First-principles data

Formula & Space group & Method & Remark & ΔH_mix relative to ScF3 (Pm-3m) and YF3 (Pm-3m) [meV/atom] \\
\hline
F6ScY & Fm-3m & DFT (r2SCAN) & doubtful: it includes the strain energy of another functional's geometry & -2.630 \\